compound; functional; shortest W-W distance [Å]
the Σ5 (310)[001] symmetric tilt grain boundary in bcc W; r2SCAN meta-GGA; 2.57